the gas-phase dissociative ionization e⁻ + HfCl4(NCMe) → HfCl3(NCMe)⁺ + Cl + 2 e⁻, NCMe: acetonitrile by CCSD(T)//ωB97X-D3(BJ) (remark: not checked against measurements) -> thermochemical threshold energy at 0 K 10.61 eV
gas-phase dissociative electron attachment e⁻ + TiH(NHMe)3 → Ti(NHMe)3 + H⁻ by CCSD(T)//ωB97X-D3(BJ) (remark: not checked against measurements) -> thermochemical threshold energy at 0 K 2.16 eV